| Crystal | Space group | System | Theory | Remark | Substitutional energy [eV] |
|---|---|---|---|---|---|
| TaTe4 | C2/c | Ni substituting for Ta, 1 in 6 | HSE | doubtful: it includes the strain energy of another functional's geometry | 1.96 |